Calculated properties

Calculations on an F atom (bonded to B, and to Hf of the surface; one of 2 alike) of intact adsorbed BF3 on fluorinated (001)-oriented m-HfO₂ slab with 7.6 bridge-bonded F atoms per nm² (θ = 0.95 nm⁻²) with r²SCAN ΔSCF on r²SCAN+rVV10 geometries (remark: its lab check passed, but had no case like this; one of several forms of this termination; the surface is metastable, as it has a lower form) yield a core-level F 1s binding energy (from the vacuum level of the adsorbate-free surface, calibrated to one measured line) of 692.08 eV.
With PBEsol, we obtain for the band of the twist of CH2 bonded to C and O (mixed with the rock of CH3 bonded to C; 3 modes per cell) at the reacting site after the step O-H* + Hf(OEt)4 → O-Hf(OEt)3* + EtOH on α-cristobalite SiO2(101) with 4.9 single silanols per nm² (1.6 nm² cell) (remark: such values missed their lab check in r2SCAN+rVV10; the product may have lower forms) a harmonic wavenumber (intensity-weighted mean) of 1250 cm-1.
With r²SCAN+rVV10//rev-vdW-DF2, we obtain for the dissociation of adsorbed RuCl₂(CO)₃ into adsorbed RuCl(CO)₃ and Cl on CO-precovered Ru(0001) (7.9 CO per nm²) (simulation cell of 1.02 nm² in the surface plane) (remark: the same calculation in rev-vdW-DF2 missed its lab check on clean surfaces' barriers) an activation barrier from the adsorbed reactant of 0.31 eV, an energy of the transition state relative to the gas-phase reactant of -2.90 eV and an energy of the transition state less that on the clean surface, both relative to the gas of 2.45 eV.